CdZn3S3Te (P3m1), +1.5% uniaxial strain along [1-100], other dimensions held / PET-MAD-S 1.6 (machine-learned potential) / lowest Γ-point phonon frequency excluding acoustic modes (imaginary reported as negative): 41.35 1/cm
PtSeTe (No. 12), +1.5% shear strain between [010] and [001] / rVV10 / lowest Γ-point phonon frequency excluding acoustic modes (imaginary reported as negative): 70.03 1/cm
Mn2CoSi (F-43m), on the lattice of Mn2RuSi / HSE06 hybrid DFT / lowest Γ-point phonon frequency excluding acoustic modes (imaginary reported as negative): 132.4 1/cm
CuSbS (No. 31) / DFT (PBEsol) / lowest Γ-point phonon frequency excluding acoustic modes (imaginary reported as negative): 61.95 1/cm